Formula; Symmetry; Case; Functional; Result
TiAu2; I4/mmm; no spin; DFT-r2SCAN; "shear modulus 39.6 GPa; Young's modulus of elasticity 110 GPa"
In2Cd3Se6; R3; -; DFT-r2SCAN; bulk modulus B 32 GPa